DFT results

With DFT-LDA, we obtain for MgRuSn2O6 [C2/m, no. 12] a density of states within about 0.2 eV of the Fermi level of 0.393 states/eV per atom, a spin polarisation near the Fermi level of -33.85 % and a largest spin moment on one atom of 0.316 μB.
Calculations on IrRhZnGa [F-43m, no. 216] ((110) biaxial strain, ε = +3%) with TM yield a volume of 14 Å³ per atom.
Calculations on CdHgMg5S7 [R3m, no. 160] with r2SCAN meta-GGA (remark: without LO-TO splitting) yield a highest zone-center phonon frequency of 414 cm⁻¹.
With GLLB-SC, we obtain for Ge2SSe3 [Cm, no. 8] (remark: doubtful) a hole mass (harmonic mean over directions) of 0.654 m_e.
Calculations on Cu6InGa [P-6m2, no. 187] with r2SCAN+SOC yield a volume of 13 Å³ per atom.
With PET-OMat-S (machine-learned potential), we obtain for Mn6FeCoNi4 [I4/mmm, no. 139] a bulk modulus of 164 GPa.
With r2SCAN+rVV10, we obtain for B4P3N [Imm2] (+2% biaxial strain in the (010) plane) a longest distance from B to its first shell of neighbours of 1.848 Å and a strain normal to the (010) plane of 0.198 %.
Calculations on FeCN2 (iron cyanamide) [P-6m2, no. 187] with r2SCAN meta-GGA (remark: doubtful: the run may have ended in a false, metastable or unconverged electronic or spin state) yield a density of states within about 0.4 eV of the Fermi level of 0.380 states/eV per atom.